{"compound": "diamond-cubic Ge", "space_group": "Fd3̄m", "system": "substitutional nitrogen neighboring an interstitial hydrogen atom, at the measured lattice, charge 0, atom: Ge with 3 Ge at 2.42 to 2.43 Å and 1 N at 3.10 Å, 2.0 Å from the defect", "method": "PBEsol ΔSCF on r2SCAN geometries", "remark": "such values missed their lab check; one k-point can split like atoms by about 0.3 eV", "EB(Ge 2p) − EB(Ge 2p, perfect crystal) [eV]": -0.75}